First-principles data

With r2SCAN+rVV10, we obtain for a substrate-free ZrO2 film 6 cation layers thick, cut parallel to the (100) plane of the monoclinic P21/c crystal (with 1 × (3 O replaced by 2 N) on each face per 28 Å² cell) (remark: not checked against measurements) a mean bond length of N bound to 4 cations (inside the film) of 2.11 Å and a mean Bader charge of N bound to 4 cations (inside the film) of -1.58 e.

With r2SCAN+rVV10, we obtain for a free-standing (111) film of 5 cation layers cut from polar orthorhombic (Pca21) HfO2 (polar axis c, with 1 × (3 O replaced by 2 N) on each face per 45 Å² cell) (remark: not checked against measurements) a mean bond length of N bound to 4 cations (inside the film) of 2.14 Å and a mean Bader charge of N bound to 4 cations (inside the film) of -1.68 e.